First-principles data

When the gas-phase dissociative ionization e⁻ + W(NtBu)2(NMe2)2 → W(NtBu)(NMe2)2 + NtBu⁺ (rearranged) + 2 e⁻ is calculated with r2SCAN-D4//ωB97X-D3(BJ) (remark: not checked against measurements), the thermochemical threshold energy at 0 K is 11.32 eV. When a C atom (bonded to 2 C and 2 Co) of intact adsorbed dicobalt hexacarbonyl tert-butylacetylene on Ir(111)-(2×2) with 0.25 ML of O in fcc sites (coverage = 0.98/nm2) is calculated with r2SCAN on r2SCAN+rVV10 geometries (remark: at best metastable, as a reacted form is lower), the Bader charge of C (ground state) is -0.32 e, the Bader charge of C (with the core hole, counting its charge) is -1.18 e and the adsorbate's gain of Bader electrons with the core hole (which overstates the charge transfer) is 0.81. When a bilayer of H-WSTe (S-W-Te from the bottom) on MoSe2 in AbA BcB stacking (stacking listed bottom to top, anions in uppercase, layers strained to a common in-plane lattice constant) is calculated with r2SCAN+rVV10 (remark: not checked against measurements), the interlayer spacing between the facing atomic planes is 3.120 Å, the electrostatic potential step (vacuum above minus below) is 1369.7 mV, the interlayer shear mode of rigid layers is 16.5 cm-1, the interlayer breathing mode of rigid layers is 27.6 cm-1 and the electron transfer from the lower layer to the upper is 3.47 ×10¹² cm⁻². We ran HSE06 on r2SCAN geometries on β-Ga2O3 (C2/m) with F on 5.56% of the O sites (3.2×10²¹ cm⁻³) (periodic array of neutral dopants, site beside 3 Ga (1 of them tetrahedral), at the undoped r2SCAN lattice, site symmetry m, no spin-orbit coupling) (remark: this method missed its lab check; another form is close in energy, and other methods may prefer it) and found that its Fermi level above the valence band edge is 5.705 eV, its rise of the absorption edge is 1.579 eV, its optical effective mass of the electrons is 0.543 m_e and its unscreened plasma energy is 2.84 eV. We ran HSE06 (partly with r2SCAN force constants) + T-matrix and Boltzmann transport on oxygen on the phosphorus site (O_P) in zinc-blende BP in F-43m, No. 216 (charge state q = 0, spin S = 1/2, defect density 1×10²⁰ cm⁻³) (remark: the same calculation in r2SCAN missed its lab check; leaves out scattering by the defect's spin or reorientation; from a small supercell, whose images affect the defect strongly) and found that its lattice thermal conductivity at 300 K (free paths limited by boundaries to 20 nm) is 29.3 W/(m K), its lattice thermal conductivity at 300 K (free paths limited by boundaries to 100 nm) is 72.0 W/(m K) and its lattice thermal conductivity at 300 K (free paths limited by boundaries to 1000 nm) is 146 W/(m K). When the gas-phase dissociative ionization e⁻ + c-C4HF7 → C4HF6 (SMILES F[C]1C(F)C(F)(F)C1(F)F) + F⁺ + 2 e⁻ (parent molecule: heptafluorocyclobutane) is calculated with B2GP-PLYP-D3(BJ)//ωB97X-D3(BJ) (remark: this method's mean absolute error is over its lab check's limit), the thermochemical threshold energy at 0 K is 22.19 eV. We ran ωB97M-V//ωB97X-D3(BJ) on dissociative electron ionisation of an isolated ScH2(NH2) molecule into ScH2⁺, neutral NH2 and 2 outgoing electrons (remark: not checked against measurements; a ground state's spin is unsure) and found that its thermochemical threshold energy at 0 K is 11.04 eV. We ran r2SCAN on a Si vacancy with added 2 H near the interface of SiO2 on the polar faces of 4H-SiC (distance from interface 1 3.2 Å, within 4H-SiC, (0001) Si-face in contact with SiO2) (remark: one site in one model; shallow levels aren't counted; a broken-symmetry spin state) and found that its stable charge with the Fermi level at the VBM of 4H-SiC is 0.00 e and its stable charge with the Fermi level at the CBM of 4H-SiC is -2 e. When S at the Σ5 (210)[001] symmetric tilt grain boundary in bcc Mo (solute coverage of 1.13 nm⁻²) is calculated with RPBE (remark: the same calculation in r2SCAN missed its lab check), the segregation energy from its most stable site in bulk Mo (negative if bound) (most stable site) is -2.40 eV. When the gas-phase dissociation NbBr4 → NbBr3 + Br is calculated with B2GP-PLYP-D3(BJ)//ωB97X-D3(BJ) (remark: not checked against measurements), the bond dissociation energy at 0 K is 3.67 eV. We ran PBEsol on rescaled r2SCAN geometries (VASP) on B replacing Ge at the coherent twin interface with (111) twin plane in Ge in Fd-3m, No. 227 (q = 0, impurity together with the carrier it contributes, as at high dopant concentration) (remark: not checked against measurements) and found that its segregation energy (on the site nearest the fault plane, negative if bound) is 0.057 eV and its segregation energy (on the lowest site near the fault, negative if bound) is -0.001 eV. We ran HSE06 on zirconium on the aluminum site (Zr_Al) in α-Al2O3 (charge -1, spin 1, about C3 symmetry, nucleus: O with 3 Al at 1.81 to 1.97 Å and 1 Zr at 2.23 Å, 2.23 Å from the atom with the most spin, mean of 3 alike) and found that its isotropic ¹⁷O hyperfine coupling a is -1.76 MHz, its axial ¹⁷O hyperfine coupling b (A∥ = a + 2b) is -1.04 MHz, its quadrupole coupling eQVzz/h of ¹⁷O is 2.87 MHz, its field-gradient asymmetry η is 0.66, its net spin on the atom (in its Voronoi cell) is 0.048 electrons and its net p spin on the atom (in its PAW sphere) is 0.004 electrons. We ran scalar-relativistic r2SCAN on an isolated pair of neutral B and W atoms (lowest electronic state found, spin-unrestricted) and found that its expectation value of S² (1 Å apart) is 3.82, its expectation value of S² (1.1 Å apart) is 3.84, its expectation value of S² (1.2 Å apart) is 3.85, its expectation value of S² (1.3 Å apart) is 1.14, its expectation value of S² (1.4 Å apart) is 1.33 and its expectation value of S² (1.5 Å apart) is 1.53. We ran r2SCAN+rVV10 on a Si dangling bond (backed by three Si, a centre of the Pb family) near the interface of SiO2 on Si(001), model 4 (1.3 Å into the Si from interface 1, total charge 0, reaction: Si• + H2 → Si-H + H) (remark: one path at one site in one model; the released atom ends up bonded, not free; the same calculation in HSE06 missed its lab check) and found that its forward barrier is 0.53 eV, its reverse barrier is 0.39 eV and its reaction energy (final less initial state) is 0.14 eV. We ran rev-vdW-DF2//PBE0-D3(BJ) on the gas-phase reaction Al(CH3)BrCl → AlBr + CH3Cl (remark: not checked against measurements) and found that its reaction enthalpy at 298 K is 266.2 kJ/mol. When the aqueous [Cu(C4H13N3)(H2O)2]²⁺ ion (square pyramidal, doublet, ligand bound by 3 amine N; ligand, in any protonation state: diethylenetriamine) is calculated with ωB97M-V/SMD//B3LYP-D4 with no outer waters, the HOMO energy is -9.667 eV, the LUMO energy (may be a diffuse state) is -0.484 eV, the continuum solvation energy is -814.0 kJ/mol and the dipole moment (about the center of mass) is 5.54 D.